r2SCAN+rVV10 gives an unsupported (-111) nanosheet comprising 6 cationic layers of m-ZrO2 (P21/c) (2×1 cell, bare, 2 Al and 1 V_O per 89 Å² cell with Al substituted for Zr, dopants in the outermost cation layer) (remark: not checked against measurements) an average effective coordination number (ECN) of aluminum atoms of 4.8, an average Al bond length of 1.877 Å, an average Bader charge on the aluminum atoms of 2.50 e, a minimum Al–Al separation of 3.56 Å, a minimum Al–oxygen vacancy separation of 2.30 Å and an avg. bond-vector change (far from dopants) of 0.02 Å.